crystal	symmetry	case	functional	result
arsenopyrite-type RuSbS	-	uniaxial strain ε = -0.75% along [010]	DFT-PBE	hole conductivity effective mass (directional harmonic mean) 0.598 m₀
ZnCdTe2	P3m1	-2.25% uniaxial strain along [11-20]	DFT-PBE	hole conductivity effective mass (directional harmonic mean) 0.217 m₀; ΔE vs. the undeformed cell 2.543 meV/atom; longitudinal stress in uniaxial tension (+) or compression (−) -1.041 GPa